Computed values

formula & symmetry & theory & result \\
\hline
Ti2Pt & I4/mcm & r2SCAN & density 9.42 g/cm³; energy above competing phases 117 meV/atom; cohesive energy 5.71 eV/atom; states at Fermi level 0.92 per eV per atom \\
IrCuGe4 & I4/mcm & r2SCAN & bulk modulus 90 GPa \\